Computed values

HgB2C8N8 (P-3m1) | DD-r2SCANH | computed smallest valence-to-conduction band gap at the same k-point 8.803 eV
Cs2CdGeTe4 (I-42m) | rev-vdW-DF2 | computed smallest valence-to-conduction band gap at the same k-point 1.104 eV
CaInBr3 (Pnma) | HSE06@PBE | computed smallest valence-to-conduction band gap at the same k-point 3.593 eV
CuAu-ordered CuInS2 (P-4m2), -0.5% uniaxial strain along [110] | r2SCAN0 | computed smallest valence-to-conduction band gap at the same k-point 2.132 eV | median of the energy distribution of optical transitions 7.119 eV [measured: unstrained CuInS2 (I-42d): band gap 1.55 eV (bulk)]
C6H12S2 (P-1), at 1.5 GPa | HSE06+D3 | computed smallest valence-to-conduction band gap at the same k-point 3.344 eV
Ca2BiTaO6 (C2/m) | DFT-r2SCAN | computed smallest valence-to-conduction band gap at the same k-point 2.862 eV
BaMgAg2Nb2O8 (P-3), on the lattice of BaMgAg2As2O8 | DFT-HSE06 | computed smallest valence-to-conduction band gap at the same k-point 4.651 eV
C26H10N4 (P-1) | SCC-DFTB+LJ (tight binding) | computed smallest valence-to-conduction band gap at the same k-point 1.079 eV
NaCdF3 (R3c), on the lattice of NaHgF3 | DFT-r2SCAN | computed smallest valence-to-conduction band gap at the same k-point 4.128 eV
Ba2AgLiTe2F2 (P-4m2) | DFT-HSE06 | computed smallest valence-to-conduction band gap at the same k-point 2.929 eV | median of the energy distribution of optical transitions 5.826 eV
Y3TaO7 (Cmcm), +2.25% shear strain between [001] and [100] | GW (G₀W₀@r2SCAN) | computed smallest valence-to-conduction band gap at the same k-point 5.617 eV
Zn5HgSe3Te3 (P3m1), at 1.5 GPa | HLE16 | computed smallest valence-to-conduction band gap at the same k-point 1.334 eV
LiLaTi2O6 (R3) | DD-RSH-CAM | computed smallest valence-to-conduction band gap at the same k-point 5.342 eV
C3H3N7S3 (P-1) | HSE06+D3 | computed smallest valence-to-conduction band gap at the same k-point 1.902 eV
ZnTiN2 (Pna2_1) | B3PW91 | computed smallest valence-to-conduction band gap at the same k-point 4.304 eV
C26H8I2F14N2O4 (P-1) | r2SCAN+D4 | computed smallest valence-to-conduction band gap at the same k-point 1.850 eV